DFT results

PBE+D3(BJ) run on HAsSe₃ in R-3, no. 148 finished: density = 5.848 g/cm3, average nearest-neighbour interatomic distance = 2.158 Å, cell parameter a = 6.393 Å, unit-cell edge length c = 15.06 Å, avg. 1NN shell distance (Se site) = 2.029 Å